Simulation summary

At the r2SCAN with spin–orbit coupling level, lanthanum manganese carbide (LaMn₂C₂) in I4/mmm shows an orbital moment of La for c-axis magnetisation of -0.016 μB, an orbital moment of Mn for c-axis magnetisation of 0.024 μB, a La orbital magnetic moment (spin quantization axis along a) of -0.012 μB and a Mn orbital magnetic moment (spin quantization axis along a) of 0.016 μB.
According to r2SCAN with spin–orbit coupling, Sr3Mn2Cu2P4 in P-3m1 has an orbital moment of Mn for c-axis magnetisation of 0.004 μB and a Mn orbital magnetic moment (spin quantization axis along a) of 0.007 μB.
At the r2SCAN with spin–orbit coupling level, SrCuOSe in P6₃mc shows an orbital moment of Se for c-axis magnetisation of -0.001 μB, an O orbital magnetic moment (spin quantization axis along a) of -0.007 μB and a Se orbital magnetic moment (spin quantization axis along a) of 0.004 μB.
According to r2SCAN with spin–orbit coupling, Fe(SeO₄)F in C2/c has a Fe orbital moment for magnetization along the b axis of 0.014 μB and a Fe orbital moment for magnetization along [302] of 0.013 μB.
At the r2SCAN with spin–orbit coupling level, the Ni-Pt-Cu compound NiPt₆Cu₂ in Fmmm shows an orbital moment of Ni for c-axis magnetisation of -0.023 μB and a Ni orbital magnetic moment (spin quantization axis along a) of -0.005 μB.
At the r2SCAN with spin–orbit coupling level, Fe₂Sb₃As in Pm shows a m_orb(As) for M ∥ [0.41 0 1] of -0.001 μB and a m_orb(As) for M ∥ [1 0 −0.29] of 0.003 μB.
At the r2SCAN with spin–orbit coupling level, the Fe-Rh-Pd compound Fe₂RhPd₉ in P4/mmm shows an orbital moment of Fe for c-axis magnetisation of 0.059 μB, an orbital moment of Rh for c-axis magnetisation of 0.131 μB, a Fe orbital magnetic moment (spin quantization axis along a) of 0.067 μB and a Rh orbital magnetic moment (spin quantization axis along a) of 0.158 μB.
According to r2SCAN with spin–orbit coupling, Fe3Rh4Sn in P4/mmm has an orbital moment of Rh for c-axis magnetisation of 0.015 μB and a Rh orbital moment for magnetization along the b axis of 0.013 μB.
At the r2SCAN with spin–orbit coupling level, yttrium manganese silicide (YMnSi₂) in Cmcm shows an Y orbital moment for magnetization along the b axis of 0.000 μB, a Mn orbital moment for magnetization along the b axis of 0.023 μB, an Y orbital magnetic moment (spin quantization axis along a) of -0.002 μB and a Mn orbital magnetic moment (spin quantization axis along a) of 0.024 μB.
At the r2SCAN with spin–orbit coupling level, Fe2Pt9Zn in P4/mmm shows an orbital moment of Fe for c-axis magnetisation of 0.051 μB and a Fe orbital moment for magnetization along the b axis of 0.060 μB.
According to r2SCAN with spin–orbit coupling, the Cr-Rh-Ga compound CrRh₃Ga₂ in Cmmm has an orbital moment of Cr for c-axis magnetisation of 0.017 μB and a Cr orbital moment for magnetization along the b axis of 0.012 μB.
According to r2SCAN with spin–orbit coupling, the W-Cr-Al compound WCr₂Al in Imm2 has a W orbital magnetic moment (spin quantization axis along a) of -0.007 μB and a W orbital moment for magnetization along the b axis of -0.004 μB.
At the r2SCAN with spin–orbit coupling level, Ni4Pt in I4/m shows an orbital moment of Ni for c-axis magnetisation of 0.040 μB, an orbital moment of Pt for c-axis magnetisation of 0.119 μB, a Ni orbital magnetic moment (spin quantization axis along a) of 0.037 μB and a Pt orbital magnetic moment (spin quantization axis along a) of 0.118 μB.
According to r2SCAN with spin–orbit coupling, magnesium zinc chromium oxide (Mg₁₄ZnCrO₁₆) in Pmmm has a Cr orbital magnetic moment (spin quantization axis along a) of -0.016 μB.
According to r2SCAN with spin–orbit coupling, the Y-Co-In compound Y₂CoIn in P4/mmm has an orbital moment of Y for c-axis magnetisation of -0.010 μB, an orbital moment of In for c-axis magnetisation of -0.003 μB and an Y orbital magnetic moment (spin quantization axis along a) of -0.006 μB.
At the r2SCAN with spin–orbit coupling level, sodium chromium vanadium chloride (NaCrVCl₆) in P-31c shows an orbital moment of Cr for c-axis magnetisation of -0.016 μB and a Cr orbital moment for magnetization along [1 −1 0] of -0.017 μB.